compound & system & method & remark & result \\
\hline
α-cristobalite SiO2(101) with 4.9 single silanols per nm² & etch step (*O)3SiH + HF(g) + H2O(g) → (*O)2SiHF + *OH + H2O(g) (HF breaking the Si-O back bond, with H2O as the proton's relay), 1.63 nm² cell & RPBE//r2SCAN+rVV10 & r2SCAN+rVV10 missed its lab check on barriers & activation energy from the adsorbed state 1.37 eV; transition-state energy relative to the separated reactants 0.59 eV; reverse barrier from the adsorbed products 0.29 eV \\
amorphous Hf2Si2O5N2 & reaction Hf-N + NH3 → Hf-NH2 + H-N of one molecule with one Hf-N bond, at one 2 Å bond picked as typical, with the attacked Hf bonded to 5 O and 1 N, and the leaving N to 2 Si and 1 Hf at angles of 100° and 139° to the bond & rev-vdW-DF2 on r2SCAN+rVV10 geometries & barely checked against measurements; a learned potential made the glass; other bonds change too; probably about 0.2 eV too low, to judge by coupled cluster on molecules; the search is unsure in glasses with a metal; includes the molecule's move from another atom, where it may react more easily; the attacked bond doesn't fully break; a higher saddle may lie on the way & E$_{act}$ with respect to the molecule's most favorable state next to the bond 1.39 eV \\